DFT results

According to r²SCAN, C1 Cr2 La2 Si2 [I4/mmm] (at p = 2 GPa) has a density of states N(E) averaged over approximately E_F ± 0.2 eV of 0.693 states/eV per atom.